[r²SCAN] Cr4Sn2O9F2 (space group C2/m): magnetic moment per atom = 0.5 Bohr magnetons per atom